Within PET-OMAD-S (machine-learned potential), AuPd$_{2}$Sr$_{4}$ (space group R-3m) is found to have an incompressibility of 35 GPa.
AuCd$_{3}$Cu$_{2}$Mg$_{2}$ (space group C222) was studied in SevenNet-l3i5 (machine-learned potential), where its incompressibility equals 77 GPa.
RbK4CuSb2 (space group R-3m) was studied in PET-MAD-S 1.6 (machine-learned potential), where its incompressibility equals 19 GPa.
Within rigid-ion Morse (force field), GeO$_{6}$SnZn$_{2}$ (space group R3) is found to have an incompressibility of 210 GPa.